DFT (r2SCAN) gives a substitutional Ni impurity at the Si site (Ni(Si)) in Mo₃Si (trimolybdenum silicide) [Pm-3n] (remark: not checked against measurements) a solution energy of Ni relative to bulk Ni and bulk Si of 1.24 eV.

hybrid DFT (HSE06) predicts that In on Zn's site next to a vacancy of Se in zinc-blende ZnSe [F-43m] (in its lowest form at each charge) (remark: not checked against measurements) has a relaxation volume ΔV_rel of the -1 charge state, Fermi energy at the valence band edge of -14.1 Å^3, a relaxation volume for q = -1, EF at the CBM of -25.7 Å^3, a minimum dE_f/dε over defect orientations for biaxial tensile strain in the (001) plane, q = -1, EF at the VBM of -3 meV/%, a largest (most positive) strain derivative of the formation energy among defect orientations, (001) biaxial tension, charge state -1, Fermi level at the valence band maximum of 147 meV/%, a rate of change of the formation energy with uniaxial-stress tensile strain along [110], q = -1, Fermi energy at the valence band edge, lowest value over orientations of -9 meV/% and a max. dE_f/dε over orientations (uniaxial stress ∥ [110], tensile ε > 0, q = -1, EF = E_VBM) of 79 meV/%.

HSE06 on r2SCAN geometries gives an O atom (bonded to 2 Ga and 1 Zn; 3.99 Å from the defect) at interstitial H (charge -1; as a hydroxyl; nearest metals Ga at 2.3 Å, Ga at 2.5 Å, Ga at 2.6 Å, Zn at 2.7 Å and Ga at 2.9 Å) in amorphous Ga-Zn oxide (Ga:Zn = 5:1) (remark: such values missed their lab check; a learned potential made the glass; metals trap two of the electrons) a ¹⁷O quadrupolar coupling constant C_Q of 4.82 MHz.

r2SCAN ΔSCF gives N on C's site next to N on C's site in 4H-SiC [P63mc] (4H polytype, charge 0, on the C site with 4 Si at 1.89 Å and the C site with 4 Si at 1.88 to 1.90 Å, atom: N with 3 Si at 1.79 to 1.80 Å, part of the defect) (remark: such values missed their lab check) a N 1s BE shift referenced to the nitrogen-on-carbon defect with charge +1 of -1.69 eV, a N 1s initial-state CLS vs. N_C (q = +1) of -1.80 eV and a final-state screening term in ΔEB(N 1s) relative to N_C(q = +1) of 0.11 eV.

r2SCAN+rVV10 predicts that the ligand transfer O* + PF5 → O-PF4* + F*, which hands F to a top Si atom (originally bonded to 4 O) on amorphous SiO₂ at a free-OH density of 1.4 nm⁻² (1.45 nm^2 surface supercell) (remark: not checked against measurements; one patch of a glass that a learned potential made; other bonds change too; the site is in a strained three-membered ring; the surface is metastable, as it has a lower form) has a product energy with respect to the separated reactants of -2.18 eV.

hybrid DFT (HSE06) gives a substitutional Cr impurity at the Ga site (Cr(Ga)) in GaP (gallium monophosphide) (charge 0, spin 3/2, about C3v symmetry, nucleus: Ga with 4 P at 2.35 to 2.36 Å, 3.96 Å from the atom with the most spin, mean of 3 alike) (remark: the isotropic part lacks core polarization) a smallest-magnitude principal value of the ⁶⁹Ga hyperfine tensor of 36.1 MHz, a middle principal value of A(⁶⁹Ga) by magnitude of 36.3 MHz and a ⁶⁹Ga A-tensor eigenvalue of largest magnitude of 42.3 MHz.

PBEsol on HSE06 geometries predicts that a substitutional Mn impurity at the Si site (Mn(Si)) in zinc-blende SiGe (ordered alloy phase, charge state q = -1, electron spin 2, defect geometry close to Cs) (remark: may be spin-contaminated) has a total net spin on germanium atoms of -0.01 electrons, a total net spin on manganese atoms of 3.91 electrons and a total net spin on silicon atoms of 0.10 electrons.

collision-limit rate theory on ωB97M-V//ωB97X-D3(BJ) predicts that the gas-phase ligand exchange ScCp2Cl + Si2H6 → ScHCp2 + SiH3SiH2Cl (remark: not checked against measurements; no saddle was found, and the real rate may be far lower) has a log10 of an upper bound on the fraction of collisions that lead to reaction at 100 °C in the high-pressure limit of -17.2, a log10 of an upper bound on the fraction of collisions that lead to reaction at 200 °C in the high-pressure limit of -13.4, a log10 of an upper bound on the fraction of collisions that lead to reaction at 300 °C in the high-pressure limit of -11.0 and a log10 of an upper bound on the fraction of collisions that lead to reaction at 400 °C in the high-pressure limit of -9.2.

PBE0-D3(BJ)/SMD//B3LYP-D4 gives the aqueous oxidation of the Ge-Ge bond of Ge(GeH3)2(OH)-GeH3 (a cluster model of germanium) by peracetic acid (3 further explicit waters, etchant at 1 mol/L, one-step oxidation) (remark: this method missed its lab check) a Gibbs energy of the transition state relative to the separated reactants (2 Ge-O bonds form, Ge-Ge breaks, O-O breaks and H transfer, 25 °C) of 107.1 kJ/mol.

r2SCAN-D4//ωB97X-D3(BJ) predicts that the protolytic elimination of HF from Rh(CH₃O)F₅ + CH₃OH to form Rh(CH₃O)₂F₄ in the gas phase (remark: the same calculation in ωB97M-V missed its lab check on activation energies; spin-contaminated; a ground state's spin is unsure) has an activation enthalpy ΔH‡ at 298 K (quartet pathway, relative to isolated reactants) of 23.7 kJ/mol.

r2SCAN+rVV10//rev-vdW-DF2 predicts that gaseous TiC10H27N3Si in the saturated vapor over solid Ti2(C6H15NSi)2(NMe2)4 (C6H15NSi has SMILES CC[Si]([N-2])(CC)CC) (crystalline molecular solid, P21/c symmetry, primitive-cell Z = 2) (remark: the same calculation in rev-vdW-DF2 missed its lab check on differences between like compounds; melting and decomposition are ignored) has a vapour-phase mole fraction at the temperature where the vapour pressure reaches 1 Torr of 8.2e-14.

rev-vdW-DF2 on r2SCAN+rVV10 geometries gives the reaction Si-C + CH3OH → Si-OCH3 + H-C of one molecule with one Si-C bond in a-SiC:H with 42 at.% H (modeled as Si₄₀C₄₄H₆₀) (lowest value found among bonds of this type) (remark: barely checked against measurements; the glass is a bond-switching model; probably about 0.2 eV too low, to judge by coupled cluster on molecules; the attacked bond doesn't fully break) a transition-state energy relative to the gas-phase molecule and pristine glass of 1.07 eV.

rev-vdW-DF2 gives an ordered monolayer of the amine C4H11N (R-NH2 → RNH2*, R = butyl) on bare ZrN(100) (4.77 molecules per nm², 1 per cell) (remark: this kind of calculation missed its lab check; such tilts were far too large) an inclination of the molecular tails to the surface normal of 22 degrees.

DD-RSH-CAM gives a substitutional Sn impurity at the Se site (Sn(Se)) in alpha-germanium(II) selenide [Pnma] (remark: a charge may not be stable) a classical barrier for nonradiative hole capture in charge state -1 of 0.60 eV.

HSE06 ΔSCF predicts that an Al atom (bonded to 3 N at 1.87 to 1.90 Å; 1.9 Å from the defect's centre; 6.2 Å into the Al0.25Ga0.75N from the interface at the N face (000-1) of GaN) at an N vacancy (charge 0; spin moment 1 μB; 6.1 Å into the Al0.25Ga0.75N from the interface at the Ga face (0001) of GaN) in a stack of Al₀.₂₅Ga₀.₇₅N coherently grown on (0001)-oriented GaN (remark: atoms' shifts narrowly missed their lab check; one small model of the interface; the alloy is an ordered stand-in; the mean of any spin-split line; includes a move of the unpaired electrons, which photoemission may not show; the frozen core made Al's shifts 12% off in test molecules) has an Al 2p CLS vs. the same atom with the defect absent of 0.02 eV.

LDA on r2SCAN+rVV10 geometries gives Gd in place of Hf at the 180° domain wall on (110) in polar orthorhombic (Pca21) Hf0.5Zr0.5O2 (with the tetragonal pattern reversed and the polar layers in register, cations ordered in planes that alternate along c, charge -1, defect at (0, 0, 0) of the non-polar parent's cell, one defect per 74 Å² of wall) (remark: not checked against measurements; uncorrected for its images' field, which can attract the wall) a defect–wall interaction energy, with attraction counted as positive of 0.045 eV and an absolute value of the defect energy difference between the two domains of 0.000 eV.